DFT results

According to r2SCAN+rVV10, Pmmn Ag3Sn(001) on P42/mnm MgSb2O6(001), fit 2 (remark: this method failed a lab check: work of separation) has a work of separation (WoS) of 1.89 J/m^2.